Computed values

Calculations on C12H12S4 in P2_1/c (pressure: 2 GPa) with HSE06+D3(BJ) yield a computed smallest valence-to-conduction band gap at the same k-point of 2.137 eV and a harmonic mean of the directional hole effective masses of 0.700 mₑ. With DFT (LDA), we obtain for Au2AsPO8 in P-4 a computed smallest valence-to-conduction band gap at the same k-point of 1.946 eV. With DFT-PBEsol, we obtain for NaNbWO6 in P-42_1m ((001) in-plane biaxial strain of +0.5%) a computed smallest valence-to-conduction band gap at the same k-point of 2.426 eV. With GW (G0W0@PBE), we obtain for HgCd4Se5 in I-4 a computed smallest valence-to-conduction band gap at the same k-point of 0.888 eV.